Simulation summary

| formula | system | method | remark | vertical trap level E_T − E_V(a-HfO2) for charge -1 → -2 [eV] | energy gained by relaxing the defect in charge state -2 from the geometry of charge state -1 [eV] | vertical trap level E_T − E_V(a-HfO2) for charge -2 → -1 [eV] | energy gained by relaxing the defect in charge state -1 from the geometry of charge state -2 [eV] | total mass-weighted displacement, -1/-2 [amu^½ Å] |
|---|---|---|---|---|---|---|---|---|
| C on Hf's site near the interface of amorphous HfO2 on amorphous SiO2 | 0.1 Å into the amorphous SiO2 from interface 2, at a site bonded to 7 O | HSE06 | one site in one model; a metastable level; includes a wider rearrangement of the stack; not converged with the cell's size; this method missed its lab check; includes rebonding | 5.41 | 2.62 | 0.55 | 2.24 | 28.1 |